Fe4Co3Ni (Im-3m, no. 229)
functional: DFT (PBEsol)
density: 8.67 g/cm³
energy above competing phases: 51 meV/atom
states at Fermi level: 1.18 per eV per atom

Sr2Ge2Si (P-1, no. 2)
functional: r2SCAN meta-GGA
density: 4.19 g/cm³
energy above competing phases: -2 meV/atom
cohesive energy: 3.79 eV/atom
states at Fermi level: 0.29 per eV per atom

Sc5C2 (P-3m1, no. 164), spin polarization neglected
functional: r2SCAN meta-GGA
density: 3.14 g/cm³
cohesive energy: 5.54 eV/atom
states at Fermi level: 0.848 per eV per atom

BaSrY2S5 (P21/m, no. 11)
functional: r2SCAN meta-GGA
density: 3.86 g/cm³
energy above competing phases: 78 meV/atom
cohesive energy: 5.39 eV/atom